Calculated properties

compound & space group & system & functional & net moment [μB per atom] \\
\hline
triclinic NbMnCdZnO$_6$ & P1, No. 1 & (001)-layered antiferromagnetic order & r2SCAN & 0.00 \\
triclinic Ag$_3$NiCo$_3$Ru & P1, No. 1 & P1 ordered phase, 47% dissimilar pairs & r2SCAN & 1.04 \\
Mn2Co3Si & P63/mmc & - & PBEsol & 1.53 \\
tetragonal ZnRh$_5$Co$_4$ & P4/mmm, No. 123 & +2% axial strain in the [100] direction & PBEsol & 0.80 \\